Q: What does r²SCAN on r²SCAN+rVV10 geometries give for one H2 molecule in amorphous Sc2O3 (remark: not checked against measurements; a learned potential made the glass; for the intact gas, which may also react with the glass)?
A: The dissolution energy at the most favourable site (referenced to the free gas, negative for binding, 5-cell median) is 0.53 eV.